Calculated properties

* a-HfO₂ (6.7 OH/nm²), reaction O-H* + HfCpCl3 → O-HfCl3* + CpH (HfCpCl3 = trichloro(cyclopentadienyl)hafnium) at a full inhibitor layer of butanethiol (bound by BuSH + OH* → C4H9S* + H2O; 3.3 per nm²), 1.19 nm² of surface per supercell: r2SCAN+rVV10 (remark: an unconfirmed saddle; one patch of a glass that a learned potential made) H–C distance of the forming or breaking bond in the activated complex 1.38 Å, Hf–O distance of the forming or breaking bond in the activated complex 2.07 Å, O–H distance of the forming or breaking bond in the activated complex 1.29 Å, transition-state Hf···C separation, minimum of 5 reacting pairs 2.65 Å, reacting Hf-C distance at the transition state, longest of 5 3.58 Å
* amorphous SiO2 with 4.1 OH per nm², reaction Mo(CO)6 → Mo(CO)5* + CO at a full inhibitor layer of (dimethylamino)dimethyl(octyl)silane (bound by SiMe2(nOct)(NMe2) + H* → SiC10H23* + C2H7N; 2.8 per nm²), less one molecule per cell,, 1.45 nm² cell: rev-vdW-DF2//r2SCAN+rVV10 (remark: not checked against measurements; one patch of a glass that a learned potential made; the reference layer relaxed to a lower form; the slab has a lower form) apparent activation energy relative to the separated reactants 1.13 eV, activation energy E_a referenced to the adsorbed state 1.60 eV, ΔE_TS, inhibited minus uninhibited surface, each at its best site 0.61 eV, reaction energy from the separated reactants to the adsorbed products 0.55 eV, overall energy change of reaction from isolated reactants to isolated products 0.67 eV
* pristine TiN(100), reaction Ru(EtCp)(NC4H4) → C11H12NRu* + H* (by C-H scission, on the surface's metal atoms; Ru(EtCp)(NC4H4) = (ethylcyclopentadienyl)(pyrrolyl)ruthenium) at a full inhibitor layer of bis(dimethylamino)dimethylsilane (bound by SiMe2(NMe2)2 → SiC4H12N* + C2H6N*; 1.1 per nm²), 1.78 nm² of surface per supercell: r2SCAN+rVV10 (remark: not checked against measurements; an unconfirmed saddle) apparent activation energy relative to the separated reactants 1.04 eV, ΔE_TS, inhibited minus uninhibited surface, each at its best site 1.57 eV
* clean (111) facet of Cu, reaction C2H5S* → C2H5* + S* at a full inhibitor layer of diethyl disulfide (bound by Et2S2 → 2 C2H5S*; 2.7 per nm²), 1.48 nm² of surface per supercell: rev-vdW-DF2//r2SCAN+rVV10 (remark: r2SCAN+rVV10 missed its lab check on layers' densities and losses; the products may lie far above their lowest places) reaction energy before product desorption 0.40 eV
* bare W(110), reaction MoCl5 → MoCl4* + Cl* at a full inhibitor layer of FC6H4NH2 (bound by FC6H4NH2 → C6H5NF* + ½ H2; 2.7 per nm²), less one molecule per cell,, 1.48 nm² cell, gas at 10 Pa: transition-state theory on rev-vdW-DF2//r2SCAN+rVV10 (remark: not checked against measurements; the inhibitors move aside, over an unknown barrier; with estimated vibrations) Arrhenius activation energy for reaction from the adsorbed state (400 °C) 0.35 eV, log10[k(400 °C)/s⁻¹] for the adsorbed precursor state reacting 10.6, log10 k_r (reverse reaction, k_r in s⁻¹) at 400 °C 2.8, log10 of the fraction of impinging molecules that react at 400 °C 0.0
* clean (0001) facet of Ru, HfCl4 adsorbed on a full inhibitor layer of octylphosphonic acid (bound by OctPO3H2 → PC8H18O3* + ½ H2; 5.7 per nm²), 1.57 nm² of surface per supercell: r2SCAN+rVV10 (remark: not checked against measurements; includes a rearrangement of the surface) E_ads of the molecule (negative = bound) -0.42 eV
* bare Mo(110), reaction [C8H17O3P]H* + MoCl5 → [C8H17O3P]MoCl4* + HCl at a full inhibitor layer of octylphosphonic acid (bound by OctPO3H2 → PC8H18O3* + ½ H2; 5.9 per nm²), less one molecule per cell,, 1.54 nm² cell: r2SCAN+rVV10 (remark: not checked against measurements; a higher saddle may lie on the way; from a constrained structure, not a true saddle; the reference layer relaxed to a lower form) apparent activation energy relative to the separated reactants -0.60 eV